rhombohedral SrTiH4 in R-3m, rhombohedral by PET-MAD-S 1.6 (machine-learned potential) → compression modulus 66 GPa
monoclinic Mg4ZnSe2Te3 in Cm, monoclinic by PET-MAD-S 1.6 (machine-learned potential) → compression modulus 41 GPa
tetragonal BiSF in P4/nmm, tetragonal by PET-OMAD-S+D3(BJ) (machine-learned potential) → compression modulus 107 GPa
tetragonal Pt3Ni5 in I-4m2, tetragonal by EAM (force field) → compression modulus 206 GPa
orthorhombic CdMg3S3Se in Amm2, orthorhombic by PET-MAD-S 1.6 (machine-learned potential) → compression modulus 56 GPa
monoclinic Pb3SnSSe3 in Cm, monoclinic by MACE-MPA-0 (machine-learned potential) → compression modulus 44 GPa
monoclinic ScAsO4 (scandium orthoarsenate) in P2_1/c, monoclinic by DFT (PBEsol) → compression modulus 197 GPa
LaGaTeSe in Pm by PET-MAD-S 1.6 (machine-learned potential) → compression modulus 51 GPa